Computed values

We ran r2SCAN+U on rhombohedral K₂Mn₂Fe₈TiO₁₇ (R-3m) and found that its density is 4.25 g/cm3 and its formation energy ΔE_cp relative to the most competing phases is 7 meV per atom.
We ran r2SCAN+rVV10 on orthorhombic Cs₂CuCl₄ (caesium tetrachlorocuprate) (Pnma) and found that its density is 3.54 g/cm3, its formation energy ΔE_cp relative to the most competing phases is 13 meV per atom and its cohesive energy per atom is 3.28 eV per atom.